First-principles data

tetragonal HfZrMo intermetallic [I4mm], (100) surface plane, 5.0 Å thick film by DFT (PBEsol) -> vacuum work function 3.55 eV
Zr2TiGa2 [C2/m], Hf substituting for Ti, 1 in 7 by optB88-vdW -> density of states within about 0.4 eV of the Fermi energy 0.938 states/eV per atom
rhombohedral KAg3ZrSe3S [R3m] by HSE06 hybrid DFT -> formation energy -0.91 eV atom⁻¹
monoclinic magnesium rhodium boride MgRh3B [C2] by DFT (PBEsol) -> density of states within about 0.4 eV of the Fermi energy 0.640 states/eV per atom